DFT results

CaAuIn2 (Cmcm, No. 63), single zinc impurity atom by r²SCAN (remark: it replaces In; with a chemical potential of -0.26 eV for the replaced atom) => solution energy E_sol (elemental solute reference) 0.07 eV
rutile TiO2, Pt-for-Ti substitution by DD-RSH-CAM => (2+/1+) level relative to the valence band maximum 0.95 eV, (2+/1+) level's depth below the conduction band minimum 3.12 eV, (1+/0) level relative to the valence band maximum 0.97 eV, (1+/0) level's depth below the conduction band minimum 3.10 eV, (0/1-) level relative to the valence band maximum 3.12 eV, (0/1-) level's depth below the conduction band minimum 0.95 eV
cubic BaZrO3 (Pm-3m, No. 221), Ba vacancy, in the growth that favours it most by r2SCAN with HSE06 band edges => formation energy in the +2 charge state with the Fermi level at the valence band maximum 3.57 eV, formation energy in the +1 charge state with the Fermi level at the valence band maximum 3.70 eV, formation energy in the -1 charge state with the Fermi level at the valence band maximum 4.52 eV, formation energy in the -2 charge state with the Fermi level at the valence band maximum 5.04 eV
NdNiGe3 (Cmmm, No. 65), (010) slab, top layer 2 Ge, then Ni by r²SCAN => surface energy γ 1.74 J m-2
Tc3Se4I (P21/c, No. 14), I vacancy by r2SCAN+rVV10 with HSE06 band edges => (1+/0) level relative to the valence band maximum 0.70 eV, (1+/0) level's depth below the conduction band minimum 0.75 eV, (0/1-) level relative to the valence band maximum 1.08 eV, (0/1-) level's depth below the conduction band minimum 0.36 eV
BaSi6N8 (Imm2), N vacancy, site 4c at 0.22 0 0.54 by r2SCAN with HSE06 band edges => number of unpaired electrons (q = +2) 1, number of unpaired electrons (q = +1) 0.00, number of unpaired electrons (q = 0) 1, number of unpaired electrons (q = -1) 0.00, number of unpaired electrons (q = -2) 1
Mg4MnO5 (C2/m, No. 12), (201) slab, top layer a half layer of O, then Mg and O by r2SCAN+U => calculated band gap at the surface 2.08 eV
Gd2Si2O7 (P21/c), (001) surface, ending in O over O and GdO2, from the bulk band edges by r²SCAN => ionization potential 6.83 eV
Ni2V2O7 (P21/c, No. 14), (001) slab, top layer O (out of NiVO), then a half layer of O, NiV (out of NiVO) and O by r2SCAN+U => m_loc of the uppermost Ni sites 1.61 Bohr magnetons
monoclinic HfO2 (P21/c, No. 14), vacancy-Y pair (V_O–Y_Hf) by HSE => association energy (Y_Hf (q = -1) + V_O (q = +2) → (Y_Hf–V_O) (q = +1), positive if bound) 0.78 eV, association energy (Y_Hf (q = -1) + V_O (q = +1) → (Y_Hf–V_O) (q = 0), positive if bound) 0.53 eV, association energy (Y_Hf (q = -1) + V_O (q = 0) → (Y_Hf–V_O) (q = -1), positive if bound) 0.04 eV, association energy (Y_Hf (q = -1) + V_O (q = -1) → (Y_Hf–V_O) (q = -2), positive if bound) -0.21 eV
AgZnInSe3 (Cm), (010) surface, ending in AgZnInSe3 over AgZnInSe3, from the bulk band edges by r2SCAN+rVV10 => electron affinity 4.91 eV
double perovskite Ba2ScNbO6, (100) slab, top layer ScNbO4, then Ba2O2, from the bulk band edges by r²SCAN => electron affinity 2.99 eV